Computed values

When In$_{2}$Se$_{3}$ (space group Imm2) (spin polarisation off) is calculated with r2SCAN+rVV10, the mass per unit volume is 5.33 g/cm³ and the crystal binding energy relative to isolated atoms is 3.34 eV atom⁻¹. In experiments on In2Se3 (phase not stated), the density is 5.7 g/cm³ and the cohesive energy is 3.05 eV per atom (heats of formation).
When Ba3ZrO5 (space group Immm) is calculated with DFT-r2SCAN, the cell volume per atom is 18.1 Å^3/atom.
When Ti$_{6}$Se$_{7}$S$_{2}$ (space group R$\bar{3}$) is calculated with DFT-r2SCAN, the cell volume per atom is 20.6 Å^3/atom.
When Hf$_{2}$Ti$_{6}$MnB$_{18}$ (space group R$\bar{3}$m) (double counting: fixed, bands: r2scan, kelvin: 600) is calculated with r2SCAN+DMFT at 600 K with a fixed double counting, paramagnetic, the paramagnetic DMFT band gap is 0.0 eV, the local magnetic moment at long times in dynamical mean-field theory is 1.94 μ_B and the DMFT instantaneous local magnetic moment is 2.66 μ_B.
We ran DFT-r2SCAN on Th2ZnIn (space group Fm-3m) and found that its magnetization M is 0.00 μ_B/atom.
We ran DFT-r2SCAN on GeTaO$_{4}$ (space group C2/m) and found that its calculated direct gap E$_{g}$^dir is 3.82 eV.
When CaIr$_{2}$O$_{5}$ (space group Cmc2$_{1}$) is calculated with DFT-r2SCAN, the cell volume per atom is 11.4 Å^3/atom.
When a ZrNbSi(103) slab (space group Pnma) is calculated with DFT-r2SCAN, the surface formation energy is 2.36 J/m^2.
We ran r2SCAN+rVV10 on MgVSe$_{2}$ (space group Pmma) and found that its formation enthalpy is -1.25 eV atom⁻¹.
When MgTi$_{3}$O$_{6}$ (space group R3) (spin polarisation off) is calculated with DFT-r2SCAN, the cell volume per atom is 10.2 Å^3/atom.
We ran r2SCAN+U on Ti6VTc3O20 (space group I41md) and found that its largest local moment is 1.60 μ_B and its energetic preference for ferromagnetism over the lowest-lying alternative ordering is -51 meV per magnetic atom.
We ran DD-RSH-CAM with spin-orbit coupling on CdGaTe$_{2}$I (space group Cm) and found that its calculated DD-RSH-CAM minimum direct gap minus fundamental gap is 0.02 eV.
We ran DFT-r2SCAN on GaTi$_{2}$SiN$_{5}$ (space group P$\bar{3}$m1) and found that its magnetization M is 0.00 μ_B/atom.
When C$_{6}$H$_{2}$O$_{2}$N$_{4}$Se$_{9}$S$_{2}$ (space group C2) is calculated with HSE06+D3, the calculated direct gap E$_{g}$^dir is 2.25 eV, the mass per unit volume is 3.38 g/cm³ and the energy relative to the most stable decomposition products is 277 meV per atom.
When Ba$_{3}$MoS$_{6}$ (space group C2) is calculated with DFT-r2SCAN, the formation enthalpy is -1.69 eV atom⁻¹.
We ran DFT-r2SCAN on the (100) surface of W2CoB2 (space group P4/mbm) (no spin) and found that its surface formation energy is 3.31 J/m^2.
When Sc$_{2}$Cr$_{3}$O$_{6}$(O$_{2}$)$_{3}$ (space group P1) is calculated with DFT-r2SCAN, the mass per unit volume is 4.14 g/cm³ and the crystal binding energy relative to isolated atoms is 5.05 eV atom⁻¹.
When SnSe$_{3}$ (space group P2$_{1}$/m) is calculated with r2SCAN+rVV10, the mass per unit volume is 5.57 g/cm³, the energy relative to the most stable decomposition products is 288 meV per atom, the crystal binding energy relative to isolated atoms is 2.94 eV atom⁻¹ and the total DOS at the Fermi energy is 0.36 per eV per atom.
When a CoCuGa$_{2}$(331) slab (space group Fm$\bar{3}$m) is calculated with DFT-r2SCAN, the surface formation energy is 1.02 J/m^2.
When NaAg$_{2}$Cu$_{2}$Fe$_{5}$Se$_{10}$ (space group P2) is calculated with DFT-r2SCAN, the largest local moment is 3.33 μ_B, the volume magnetization μ$_{0M}$ is 0.00 T and the energetic preference for ferromagnetism over the lowest-lying alternative ordering is -399 meV per magnetic atom.
When TcO$_{3}$ (space group Pm$\bar{3}$m) (temperature: 300) is calculated with PET-MAD, anharmonic (SCPH), on a structure that the potential relaxed and DFT didn't, the static frequency of the softest supercell mode at room temperature from SCPH with an MLIP is 29 cm⁻¹, the static frequency of the softest cell-doubling mode at room temperature (SCPH, machine-learned potential) is 29 cm⁻¹, the anharmonicity score σ^A with quantum zero-point fluctuations at room temperature from SCPH using an MLIP is 0.34, the SCPH phonon free energy at room temperature using a machine learning interatomic potential is 49.1 meV per atom, the temperature above which the structure is dynamically stable by SCPH with a machine-learning interatomic potential is 10 K and the σ^A (300 K, SCPH, MLIP, no zero-point motion) is 0.32.
When the (30-32) surface of HoPtAu (space group P-62m) is calculated with DFT-r2SCAN, the workfunction is 3.81 eV.
When NaCdAs (space group Pnma) is calculated with DFT-r2SCAN, the mass per unit volume is 5.14 g/cm³, the energy relative to the most stable decomposition products is -99 meV per atom and the crystal binding energy relative to isolated atoms is 2.18 eV atom⁻¹.
We ran rev-vdW-DF2 on Pd$_{3}$Sc$_{2}$S$_{6}$ (space group C2/m) and found that its formation enthalpy is -0.99 eV atom⁻¹.